formula & space group & system & theory & remark & result \\
\hline
BaHfZn2 & P4/mmm, #123 & - & DFT (PBE) & - & volume 24 Å³/atom \\
LuYZrTa & Pmm2 & - & TPSS & - & density of states within about 0.2 eV of the Fermi level 1.050 states/eV per atom; mean Fermi velocity 2.421 10⁵ m/s \\
FePdPt2 & P4/mmm, #123 & - & DFT-LDA & not the ground state & density of states within about 0.2 eV of the Fermi level 1.229 states/eV per atom; mean Fermi velocity 2.662 10⁵ m/s; spin polarisation near the Fermi level -44.40 %; largest spin moment on one atom 3.039 μB \\
MoSSe & - & nanosheet & r2SCAN meta-GGA & - & electron affinity 4.0 eV \\